Simulation summary

Q: What does DFT (r2SCAN) give for Sn2Te2Se [R-3m]?
A: The enthalpy of formation is -0.3 eV per atom.

Experimentally, ZnSe (α, F-43m) has a formation enthalpy of -170.5 kJ/mol, or -0.8836 eV/atom (298.15 K, third-law evaluation, transpiration vapour pressure).
Task: estimate the r²SCAN+rVV10 result for 4H-ZnSe [P63mc].
Answer: enthalpy of formation -0.8 eV per atom

Q: What does r²SCANh give for BeSe [P63/mmc]?
A: The enthalpy of formation is -0.4 eV per atom.

As measured, Nb2O5 (phase not stated) has a formation enthalpy of -463.2 kcal/mol (298 K).
Q: What does hybrid DFT (HSE06) give for B-niobia?
A: The enthalpy of formation is -2.7 eV per atom.